Calculated properties

When gaseous SiF3(NH3) (name: amminetrifluorosilicon) is calculated with ωB97X-D3(BJ), the largest F-Si-N angle is 170 degrees.